Calculations on Pd$_{3}$AuSn$_{6}$ (space group R$\bar{3}$m) with r²SCAN yield a reflectance dip wavelength of 620 nm and a reflectance at the dip minimum of 65 %.
With r²SCAN, we obtain for InTi$_{4}$S$_{8}$ (space group R$\bar{3}$m) a reflectance dip wavelength of 390 nm and a reflectance at the dip minimum of 22 %.
Calculations on Th$_{2}$CuAuAl$_{6}$ (space group P4mm) with r²SCAN yield a reflectance dip wavelength of 540 nm and a reflectance at the dip minimum of 55 %.
Calculations on La3InGe2 (space group Immm) with r²SCAN yield a reflectance dip wavelength of 600 nm and a reflectance at the dip minimum of 48 %.
With r²SCAN, we obtain for Y$_{6}$Cu$_{5}$Au (space group Cmmm) a reflectance dip wavelength of 400 nm and a reflectance at the dip minimum of 29 %.
Calculations on Sc$_{2}$Mg$_{2}$Zn$_{15}$ (space group R$\bar{3}$m) with r²SCAN yield a reflectance dip wavelength of 720 nm and a reflectance at the dip minimum of 59 %.
With r²SCAN, we obtain for CaYGa$_{2}$ (space group Amm2) a reflectance dip wavelength of 670 nm and a reflectance at the dip minimum of 46 %.
With r²SCAN, we obtain for Fe$_{5}$Rh$_{3}$ (space group Cmmm) a reflectance dip wavelength of 560 nm and a reflectance at the dip minimum of 54 %.
With r²SCAN, we obtain for La$_{2}$FeGa$_{6}$ (space group Fm$\bar{3}$m) a reflectance dip wavelength of 510 nm and a reflectance at the dip minimum of 53 %.
With r²SCAN, we obtain for Sr$_{4}$InP (space group P4/mmm) a reflectance dip wavelength of 660 nm and a reflectance at the dip minimum of 28 %.
With r²SCAN, we obtain for Fe2TiSb (space group Fm-3m) a reflectance dip wavelength of 570 nm and a reflectance at the dip minimum of 48 %.
Calculations on Ba$_{2}$La$_{4}$Sb$_{3}$O$_{2}$ (space group I4/mmm) with r2SCAN+rVV10 yield a reflectance dip wavelength of 620 nm and a reflectance at the dip minimum of 23 %.
Calculations on Ag$_{4}$SbSe (space group P4/mmm) with r²SCAN yield a reflectance dip wavelength of 420 nm and a reflectance at the dip minimum of 32 %.
Calculations on YMn2Ga2C (space group P4/mmm, tetragonal) with r²SCAN yield a reflectance dip wavelength of 410 nm and a reflectance at the dip minimum of 44 %.
With r²SCAN, we obtain for LaY2AlC (space group P4/mmm) a reflectance dip wavelength of 400 nm and a reflectance at the dip minimum of 43 %.
With r2SCAN+rVV10, we obtain for Ni$_{2}$Te$_{3}$Se (space group C2/m) a reflectance dip wavelength of 390 nm and a reflectance at the dip minimum of 46 %.
With r²SCAN, we obtain for Sc2NiRh (space group P4/mmm) a reflectance dip wavelength of 500 nm and a reflectance at the dip minimum of 29 %.
With r2SCAN+rVV10, we obtain for CsGa$_{2}$Bi$_{2}$ (space group I4/mmm) a reflectance dip wavelength of 420 nm and a reflectance at the dip minimum of 40 %.
Calculations on Ag12ZnSn3 (space group P4/mmm) with r²SCAN yield a reflectance dip wavelength of 480 nm and a reflectance at the dip minimum of 58 %.
Calculations on Ni$_{2}$InGe (space group P2$_{1}$/m) with r²SCAN yield a reflectance dip wavelength of 390 nm and a reflectance at the dip minimum of 48 %.
Calculations on LiAmSe$_{2}$ (space group R$\bar{3}$m) with r²SCAN yield a reflectance dip wavelength of 420 nm and a reflectance at the dip minimum of 15 %.
Calculations on Ba$_{3}$Ag$_{2}$Zn (space group P4/mmm) with r²SCAN yield a reflectance dip wavelength of 610 nm and a reflectance at the dip minimum of 29 %.
With r²SCAN, we obtain for Nb$_{4}$CuGaC$_{2}$ (space group P$\bar{6}$m2) a reflectance dip wavelength of 600 nm and a reflectance at the dip minimum of 45 %.
Calculations on La$_{3}$Ga$_{2}$Al (space group P4/mmm) with r²SCAN yield a reflectance dip wavelength of 610 nm and a reflectance at the dip minimum of 57 %.
With r²SCAN, we obtain for Sc$_{2}$PTe (space group P6$_{3}$/mmc) a reflectance dip wavelength of 480 nm and a reflectance at the dip minimum of 32 %.
With r²SCAN, we obtain for HfZr$_{2}$InC (space group P4/mmm) a reflectance dip wavelength of 720 nm and a reflectance at the dip minimum of 43 %.
With r²SCAN, we obtain for ZrTiRu (space group P4/nmm) a reflectance dip wavelength of 420 nm and a reflectance at the dip minimum of 53 %.
Calculations on Y$_{2}$MgGa (space group P4/mmm) with r²SCAN yield a reflectance dip wavelength of 510 nm and a reflectance at the dip minimum of 50 %.
With r²SCAN, we obtain for NiRh$_{6}$Pt (space group P4/mmm) a reflectance dip wavelength of 420 nm and a reflectance at the dip minimum of 71 %.
Calculations on MgAg$_{3}$Zn (space group C2/c) with r²SCAN yield a reflectance dip wavelength of 470 nm and a reflectance at the dip minimum of 63 %.
With r²SCAN, we obtain for Ti$_{2}$Ta$_{3}$Nb$_{2}$ (space group C2/m) a reflectance dip wavelength of 540 nm and a reflectance at the dip minimum of 44 %.
Calculations on LaYInGa (space group F$\bar{4}$3m) with r²SCAN yield a reflectance dip wavelength of 480 nm and a reflectance at the dip minimum of 60 %.